Calculated properties

* AlCo₅ in Amm2, no. 38: DFT-PBEsol density of states within about 0.4 eV of the Fermi level 1.157 states/eV per atom, spin polarisation near the Fermi level -55.85 %, largest spin moment on one atom 1.434 μB
* Hg₄SiGe₃Te₄ in P3m1, no. 156, -2.25% biaxial strain in the (0001) plane: r2SCAN+SOC density of states within about 0.4 eV of the Fermi level 0.276 states/eV per atom, mean in-plane stress, positive in tension -0.749 GPa
* FeMn₂Mo₃W₃Nb₃ in Imm2, no. 44: DFT-HSE06 (remark: doubtful) density of states within about 0.4 eV of the Fermi level 0.642 states/eV per atom, spin polarisation near the Fermi level 5.87 %, largest spin moment on one atom 3.645 μB, energy of mixing from NbWMoMn and NbWMoFe in the F-43m structure -88.48 meV/atom
* Zr₃C₂As in P6₃/mmc, no. 194: r2SCAN+D3(BJ) density of states within about 0.4 eV of the Fermi level 0.304 states/eV per atom
* CrCu3Se4 in P-43m: MS-B86bl density of states within about 0.4 eV of the Fermi level 0.390 states/eV per atom, spin polarisation near the Fermi level 55.95 %, largest spin moment on one atom 1.707 μB
* RuMgO₄ in P2/c, no. 13: r2SCAN+rVV10 density of states within about 0.4 eV of the Fermi level 0.606 states/eV per atom
* Ce6Ga2ON in Fm-3m: DFT-r2SCAN density of states within about 0.4 eV of the Fermi level 1.532 states/eV per atom, spin polarisation near the Fermi level 56.38 %, largest spin moment on one atom 0.848 μB
* MoHfGe in Pnma, no. 62, +0.5% uniaxial strain along [010]: DFT-HSE06 density of states within about 0.4 eV of the Fermi level 0.325 states/eV per atom, energy relative to the unstrained cell 0.170 meV/atom, uniaxial stress, positive in tension 0.730 GPa
* D022 vanadium trialuminide: DFT-r2SCAN density of states within about 0.4 eV of the Fermi level 0.242 states/eV per atom
* Cu₃Co₆NbTa₂ in Immm, no. 71: DFT-HSE06 density of states within about 0.4 eV of the Fermi level 0.218 states/eV per atom, energy of mixing from NbCo2Cu and TaCo2Cu in the Fm-3m structure 0.388 meV/atom
* SnMn₃Sc₂ in C2/m, no. 12: HISS density of states within about 0.4 eV of the Fermi level 0.436 states/eV per atom, spin polarisation near the Fermi level -39.05 %, largest spin moment on one atom 4.312 μB
* EuRuIrGe2 in F222: DFT-HSE06 density of states within about 0.4 eV of the Fermi level 0.354 states/eV per atom, spin polarisation near the Fermi level 11.71 %, largest spin moment on one atom 6.942 μB